DFT results

When HfSi2N4 (P21/m) (on the lattice of GeSi2N4) is calculated with HSE06@PBE, the theoretical Eg (direct) is 3.700 eV.
We ran HSE06@PBE on Sn2ZrGeO8 (I-4) and found that its theoretical Eg (direct) is 3.543 eV.
When NbTaLi2O6 (R-3) is calculated with HSE06@PBE, the theoretical Eg (direct) is 4.931 eV.
We ran DFT (LDA) on GaCuBr4 (P2/m) and found that its theoretical Eg (direct) is 0.353 eV.
We ran PBE0@PBE on GaInO3 (P63/mmc) ((0001) plane strained biaxially by -1.6%) and found that its theoretical Eg (direct) is 3.910 eV. Measurements on unstrained GaInO3 (β-Ga2O3 type, C2/m) find a band gap of 3.3 eV (approximate).
We ran GW (G0W0 from PBE) on NbPbAsO6 (P312) and found that its theoretical Eg (direct) is 2.780 eV.
We ran rev-vdW-DF2 on SnPbSr2O6 (P4/mmm) (at 4 GPa) and found that its theoretical Eg (direct) is 0.508 eV.
We ran DFT-PBE on Zr2N2O (I4/mmm) (at 3 GPa) and found that its theoretical Eg (direct) is 1.979 eV.